Simulation summary

Q: What does MS-B86bl give for NbHf2Si (No. 123)?
A: The formation energy from the elements is -0.33 eV/atom.